Calculated properties

| Crystal | System | Method | Remark | Result |
|---|---|---|---|---|
| a-SiO2 with an OH site density of 4.1 sites/nm² | reaction O-[C5H13O2Si]* + Ru(EtCp)2 → O-Ru(EtCp)* + [C5H13O2Si]EtCp (Ru(EtCp)2 = bis(ethylcyclopentadienyl)ruthenium) at a full inhibitor layer of trimethoxy(propyl)silane (bound by Si(nPr)(OMe)3 + H* → SiC5H13O2* + CH4O; 2.8 per nm²), 1.45 nm² surface unit cell, gas-phase pressure of 10 Pa | transition-state theory on HSE06-D3(BJ)//r2SCAN+rVV10 | not checked against measurements; from a constrained structure, not a true saddle; one patch of a glass that a learned potential made; the final products' energy is unknown; the slab has a lower form; with estimated vibrations | log10(r_net / s⁻¹) per site at 150 °C, competing reactions neglected -69.0; log10(r_net / s⁻¹) per site at 250 °C, competing reactions neglected -56.5; log10(r_net / s⁻¹) per site at 350 °C, competing reactions neglected -47.9 |
| β-Si3N4(0001) with 6.0 OH/nm² and 6.0 NH/nm² | reaction O-[C3H9Si]* + MoCl5 → O-MoCl4* + [C3H9Si]Cl at a full inhibitor layer of (dimethylamino)trimethylsilane (bound by SiMe3(NMe2) + H* → SiC3H9* + C2H7N; 2.0 per nm²), less one molecule per cell,, 1.50 nm² surface unit cell, gas-phase pressure of 10 Pa | transition-state theory on rev-vdW-DF2//r2SCAN+rVV10 | not checked against measurements; an unconfirmed saddle; the slab has a lower form; with estimated vibrations | log10(r_net / s⁻¹) per site at 250 °C, competing reactions neglected -18.5; log10(r_net / s⁻¹) per site at 400 °C, competing reactions neglected -14.5; log10(r_net / s⁻¹) per site at 550 °C, competing reactions neglected -11.9 |